First-principles data

compound, system, theory, remark, oxygen-17 quadrupolar coupling C_Q [MHz]
am-InGaZnO4, "O atom (bonded to 1 In, 1 Ga and 2 Zn at 1.97 to 2.16 Å), defect-free, quenched sample 7", LAK on r²SCAN geometries, such values missed their lab check; a learned potential made the glass, -1.78